Calculated properties

Q: What does DFT (LDA) give for a (110)-oriented surface of tetragonal YSc<sub>4</sub> (I4/m) (thickness t = 10.4 Å) (remark: doubtful: it includes the strain energy of another functional's geometry)?
A: The surface energy is 1.37 J/m2.